Formula	Symmetry	System	Theory	Remark	Isotropic ¹⁷O hyperfine constant A_iso [MHz]	¹⁷O anisotropic HFCC A_aniso (A∥ = A_iso + 2A_aniso) [MHz]
monoclinic HfO2	P21/c	substitutional Ti on the Hf site complexed with substitutional Sc on the Hf site, charge 0, spin 1/2, about C1 symmetry, nucleus: O with 3 Hf at 2.03 to 2.16 Å, 2.85 Å from the atom with the most spin	r²SCAN on HSE06 geometries	a lower, rearranged state exists; in a test radical the isotropic part was over 25% off the all-electron value	-7.83	-8.29